First-principles data

Q: What does r2SCAN give for K3BiO4 (P-1, no. 2)?
A: The average vibrational frequency of the potassium atoms is 131 cm⁻¹, the average vibrational frequency of the bismuth atoms is 140 cm⁻¹ and the average vibrational frequency of the oxygen atoms is 339 cm⁻¹.

Task: estimate the r2SCAN result for Sr2CoN2 (I4/mmm, no. 139).
Answer: average vibrational frequency of the strontium atoms 133 cm⁻¹, average vibrational frequency of the cobalt atoms 202 cm⁻¹ and average vibrational frequency of the nitrogen atoms 400 cm⁻¹

Task: estimate the r2SCAN result for skutterudite rhodium triphosphide.
Answer: average vibrational frequency of the rhodium atoms 216 cm⁻¹ and average vibrational frequency of the phosphorus atoms 346 cm⁻¹

Q: What does r2SCAN+rVV10 give for Li2CaBr4 (C2/m, no. 12)?
A: The average vibrational frequency of the lithium atoms is 290 cm⁻¹, the average vibrational frequency of the calcium atoms is 175 cm⁻¹ and the average vibrational frequency of the bromine atoms is 89 cm⁻¹.

Q: What does r2SCAN+rVV10 give for InF4 (C2/m, no. 12)?
A: The average vibrational frequency of the indium atoms is 172 cm⁻¹ and the average vibrational frequency of the fluorine atoms is 295 cm⁻¹.

Task: estimate the r2SCAN result for La2TiS5 (Pnma, no. 62).
Answer: average vibrational frequency of the lanthanum atoms 115 cm⁻¹, average vibrational frequency of the titanium atoms 213 cm⁻¹ and average vibrational frequency of the sulfur atoms 230 cm⁻¹

Task: estimate the r2SCAN result for K2Al2Si3O10 (Fdd2).
Answer: average vibrational frequency of the potassium atoms 91 cm⁻¹, average vibrational frequency of the aluminum atoms 485 cm⁻¹, average vibrational frequency of the silicon atoms 601 cm⁻¹ and average vibrational frequency of the oxygen atoms 512 cm⁻¹

Task: estimate the r2SCAN+U result for MnO(SeO4) (C2/c, no. 15).
Answer: average vibrational frequency of the manganese atoms 322 cm⁻¹, average vibrational frequency of the selenium atoms 333 cm⁻¹ and average vibrational frequency of the oxygen atoms 461 cm⁻¹

Q: What does r2SCAN give for Cu3VTe2S2 (Cmm2, no. 35)?
A: The average vibrational frequency of the copper atoms is 141 cm⁻¹, the average vibrational frequency of the vanadium atoms is 291 cm⁻¹, the average vibrational frequency of the tellurium atoms is 122 cm⁻¹ and the average vibrational frequency of the sulfur atoms is 278 cm⁻¹.

Task: estimate the r2SCAN+rVV10 result for Cs4U(SCN)8 (P4/n, no. 85).
Answer: average vibrational frequency of the cesium atoms 48 cm⁻¹, average vibrational frequency of the uranium atoms 109 cm⁻¹, average vibrational frequency of the carbon atoms 756 cm⁻¹, average vibrational frequency of the nitrogen atoms 552 cm⁻¹ and average vibrational frequency of the sulfur atoms 213 cm⁻¹

Q: What does r2SCAN give for HfSnO4 (I41md, no. 109)?
A: The average vibrational frequency of the hafnium atoms is 155 cm⁻¹, the average vibrational frequency of the tin atoms is 211 cm⁻¹ and the average vibrational frequency of the oxygen atoms is 452 cm⁻¹.

Task: estimate the r2SCAN result for TbAsSe (Pnma, no. 62).
Answer: mean phonon frequency 136 cm⁻¹, Debye temperature from the mean lattice vibrational frequency 261 K, largest gap in the vibrational density of states (VDOS) 0 cm⁻¹, zero-point vibrational energy 25.3 meV atom⁻¹ and constant-volume specific heat (Cv, 298 K) 0.230 kJ/(kg K)